Calculated properties

r2SCAN meta-GGA predicts that tetragonal Ga4 Ti3 in I4/mmm has an imaginary dielectric function ε<sub>2</sub> (interband only) at 3 eV of 13 and an imaginary dielectric function ε<sub>2</sub> (interband only) at 5 eV of 14. r2SCAN meta-GGA predicts that Y4HfPd15 in P4/mmm has an imaginary dielectric function ε<sub>2</sub> (interband only) at 0.5 eV of 16, an imaginary dielectric function ε<sub>2</sub> (interband only) at 0.75 eV of 5.0, an imaginary dielectric function ε<sub>2</sub> (interband only) at 1 eV of 6.7, an imaginary dielectric function ε<sub>2</sub> (interband only) at 1.25 eV of 6.9, an imaginary dielectric function ε<sub>2</sub> (interband only) at 1.5 eV of 6.1 and an imaginary dielectric function ε<sub>2</sub> (interband only) at 2 eV of 19. r2SCAN meta-GGA predicts that Sc2NiP2 in P63/mmc has an imaginary dielectric function ε<sub>2</sub> (interband only) at 0.5 eV of 3.8, an imaginary dielectric function ε<sub>2</sub> (interband only) at 0.75 eV of 17, an imaginary dielectric function ε<sub>2</sub> (interband only) at 1 eV of 25, an imaginary dielectric function ε<sub>2</sub> (interband only) at 1.25 eV of 25, an imaginary dielectric function ε<sub>2</sub> (interband only) at 1.5 eV of 15 and an imaginary dielectric function ε<sub>2</sub> (interband only) at 2 eV of 9.5. r2SCAN meta-GGA gives tetragonal Ag4 Pt1 Sc5 in P4/mmm an imaginary dielectric function ε<sub>2</sub> (interband only) at 0.5 eV of 55, an imaginary dielectric function ε<sub>2</sub> (interband only) at 0.75 eV of 19, an imaginary dielectric function ε<sub>2</sub> (interband only) at 1 eV of 9.6, an imaginary dielectric function ε<sub>2</sub> (interband only) at 1.25 eV of 7.2, an imaginary dielectric function ε<sub>2</sub> (interband only) at 1.5 eV of 6.8 and an imaginary dielectric function ε<sub>2</sub> (interband only) at 2 eV of 6.1. r2SCAN meta-GGA predicts that orthorhombic Ca3 In3 Mg2 in Immm has an imaginary dielectric function ε<sub>2</sub> (interband only) at 3 eV of 10 and an imaginary dielectric function ε<sub>2</sub> (interband only) at 5 eV of 3.7. r2SCAN+rVV10 gives orthorhombic Ba3 Pt1 in Cmcm an imaginary dielectric function ε<sub>2</sub> (interband only) at 3 eV of 5.8 and an imaginary dielectric function ε<sub>2</sub> (interband only) at 5 eV of 3.4. r2SCAN meta-GGA gives tetragonal B2 Fe2 N3 Sc3 in I4/mmm an imaginary dielectric function ε<sub>2</sub> (interband only) at 0.5 eV of 6.5, an imaginary dielectric function ε<sub>2</sub> (interband only) at 0.75 eV of 33, an imaginary dielectric function ε<sub>2</sub> (interband only) at 1 eV of 15, an imaginary dielectric function ε<sub>2</sub> (interband only) at 1.25 eV of 8.6, an imaginary dielectric function ε<sub>2</sub> (interband only) at 1.5 eV of 7.2 and an imaginary dielectric function ε<sub>2</sub> (interband only) at 2 eV of 10. r2SCAN meta-GGA predicts that orthorhombic Mo6 Nb2 V1 W3 in Immm has an imaginary dielectric function ε<sub>2</sub> (interband only) at 3 eV of 21 and an imaginary dielectric function ε<sub>2</sub> (interband only) at 5 eV of 22. r2SCAN meta-GGA predicts that tetragonal Rh5 Ta1 Ti4 in P4/mmm has an imaginary dielectric function ε<sub>2</sub> (interband only) at 3 eV of 20 and an imaginary dielectric function ε<sub>2</sub> (interband only) at 5 eV of 13. r2SCAN meta-GGA predicts that tetragonal Ge1 Pt12 Zn3 in P4/mmm has an imaginary dielectric function ε<sub>2</sub> (interband only) at 3 eV of 17 and an imaginary dielectric function ε<sub>2</sub> (interband only) at 5 eV of 5.5. r2SCAN meta-GGA gives rhombohedral Ca1 Cu1 Zn2 in R3m an imaginary dielectric function ε<sub>2</sub> (interband only) at 0.5 eV of 47, an imaginary dielectric function ε<sub>2</sub> (interband only) at 0.75 eV of 24, an imaginary dielectric function ε<sub>2</sub> (interband only) at 1 eV of 13, an imaginary dielectric function ε<sub>2</sub> (interband only) at 1.25 eV of 12, an imaginary dielectric function ε<sub>2</sub> (interband only) at 1.5 eV of 8.9 and an imaginary dielectric function ε<sub>2</sub> (interband only) at 2 eV of 6.2. r2SCAN meta-GGA gives YCuZnIn in F-43m an imaginary dielectric function ε<sub>2</sub> (interband only) at 0.5 eV of 2.1, an imaginary dielectric function ε<sub>2</sub> (interband only) at 0.75 eV of 5.0, an imaginary dielectric function ε<sub>2</sub> (interband only) at 1 eV of 6.7, an imaginary dielectric function ε<sub>2</sub> (interband only) at 1.25 eV of 8.9, an imaginary dielectric function ε<sub>2</sub> (interband only) at 1.5 eV of 17 and an imaginary dielectric function ε<sub>2</sub> (interband only) at 2 eV of 33. r2SCAN meta-GGA gives tetragonal ordered Ta<sub>0.8</sub>Nb<sub>0.2</sub>W in P4/mmm an imaginary dielectric function ε<sub>2</sub> (interband only) at 3 eV of 18 and an imaginary dielectric function ε<sub>2</sub> (interband only) at 5 eV of 23. r2SCAN meta-GGA gives orthorhombic In2 Sn1 Sr3 in Cmmm an imaginary dielectric function ε<sub>2</sub> (interband only) at 3 eV of 6.7 and an imaginary dielectric function ε<sub>2</sub> (interband only) at 5 eV of 4.1. r2SCAN meta-GGA predicts that rhombohedral B2 Ba3 Pt6 Rh1 in R-3m has an imaginary dielectric function ε<sub>2</sub> (interband only) at 3 eV of 11 and an imaginary dielectric function ε<sub>2</sub> (interband only) at 5 eV of 7.0. r2SCAN meta-GGA predicts that orthorhombic C1 N4 Ti5 in Immm has an imaginary dielectric function ε<sub>2</sub> (interband only) at 0.5 eV of 33, an imaginary dielectric function ε<sub>2</sub> (interband only) at 0.75 eV of 13, an imaginary dielectric function ε<sub>2</sub> (interband only) at 1 eV of 6.9, an imaginary dielectric function ε<sub>2</sub> (interband only) at 1.25 eV of 3.8, an imaginary dielectric function ε<sub>2</sub> (interband only) at 1.5 eV of 2.5 and an imaginary dielectric function ε<sub>2</sub> (interband only) at 2 eV of 2.3. r2SCAN meta-GGA predicts that monoclinic Au2 Pd6 Zn1 in C2/m has an imaginary dielectric function ε<sub>2</sub> (interband only) at 3 eV of 11 and an imaginary dielectric function ε<sub>2</sub> (interband only) at 5 eV of 5.2. r2SCAN meta-GGA predicts that tetragonal Al3 Au4 Y2 Zn1 in P-4m2 has an imaginary dielectric function ε<sub>2</sub> (interband only) at 0.5 eV of 81, an imaginary dielectric function ε<sub>2</sub> (interband only) at 0.75 eV of 41, an imaginary dielectric function ε<sub>2</sub> (interband only) at 1 eV of 25, an imaginary dielectric function ε<sub>2</sub> (interband only) at 1.25 eV of 24, an imaginary dielectric function ε<sub>2</sub> (interband only) at 1.5 eV of 20 and an imaginary dielectric function ε<sub>2</sub> (interband only) at 2 eV of 8.7. r2SCAN meta-GGA predicts that CsCl-type YAg has an imaginary dielectric function ε<sub>2</sub> (interband only) at 0.5 eV of 54, an imaginary dielectric function ε<sub>2</sub> (interband only) at 0.75 eV of 53, an imaginary dielectric function ε<sub>2</sub> (interband only) at 1 eV of 22, an imaginary dielectric function ε<sub>2</sub> (interband only) at 1.25 eV of 9.1, an imaginary dielectric function ε<sub>2</sub> (interband only) at 1.5 eV of 6.3 and an imaginary dielectric function ε<sub>2</sub> (interband only) at 2 eV of 5.9. r2SCAN meta-GGA predicts that orthorhombic Cu2 In1 La2 in Cmmm has an imaginary dielectric function ε<sub>2</sub> (interband only) at 3 eV of 9.8 and an imaginary dielectric function ε<sub>2</sub> (interband only) at 5 eV of 6.2. r2SCAN meta-GGA predicts that rhombohedral La3 Rh8 Sr1 in R3m has an imaginary dielectric function ε<sub>2</sub> (interband only) at 0.5 eV of 49, an imaginary dielectric function ε<sub>2</sub> (interband only) at 0.75 eV of 57, an imaginary dielectric function ε<sub>2</sub> (interband only) at 1 eV of 58, an imaginary dielectric function ε<sub>2</sub> (interband only) at 1.25 eV of 45, an imaginary dielectric function ε<sub>2</sub> (interband only) at 1.5 eV of 43 and an imaginary dielectric function ε<sub>2</sub> (interband only) at 2 eV of 21. r2SCAN meta-GGA gives orthorhombic B4 Ba2 Ir5 in Fmmm an imaginary dielectric function ε<sub>2</sub> (interband only) at 3 eV of 11 and an imaginary dielectric function ε<sub>2</sub> (interband only) at 5 eV of 8.9. r2SCAN meta-GGA predicts that CrPdAs in P-62m has an imaginary dielectric function ε<sub>2</sub> (interband only) at 0.5 eV of 15, an imaginary dielectric function ε<sub>2</sub> (interband only) at 0.75 eV of 14, an imaginary dielectric function ε<sub>2</sub> (interband only) at 1 eV of 21, an imaginary dielectric function ε<sub>2</sub> (interband only) at 1.25 eV of 24, an imaginary dielectric function ε<sub>2</sub> (interband only) at 1.5 eV of 24 and an imaginary dielectric function ε<sub>2</sub> (interband only) at 2 eV of 20. r2SCAN meta-GGA gives tetragonal Ge2 Pd7 Sc1 in I4/mmm an imaginary dielectric function ε<sub>2</sub> (interband only) at 0.5 eV of 61, an imaginary dielectric function ε<sub>2</sub> (interband only) at 0.75 eV of 31, an imaginary dielectric function ε<sub>2</sub> (interband only) at 1 eV of 18, an imaginary dielectric function ε<sub>2</sub> (interband only) at 1.25 eV of 20, an imaginary dielectric function ε<sub>2</sub> (interband only) at 1.5 eV of 24 and an imaginary dielectric function ε<sub>2</sub> (interband only) at 2 eV of 25.